Formula, Space group, System, Functional, Result
Mg₃MoN₄, Pmn2₁, under biaxial strain of +1.5% in the (010) plane, HSE06+BSE, electron–hole binding energy of the lowest direct excitonic state 0.881 eV; EX (lowest bright state) 3.760 eV; n(589 nm) with excitonic effects 2.429
Sc₂MnAg, P4/mmm, -, DFT-PBEsol, mass density 6.062 g cm⁻³; mean distance to the closest neighbouring atom 2.766 Å; lattice constant a 3.141 Å; cell parameter along the c axis 7.015 Å; mean bond length between the Mn site and its 8 nearest neighbours 2.697 Å
Cs2Ca2H2Cl3F, Cmme, -, DFT-PBEsol, bulk modulus K 28 GPa
W₂TaS₄Te₂, P3m1, -, HSE06+D3(BJ), DOS within ~0.2 eV of EF 0.240 states/eV per atom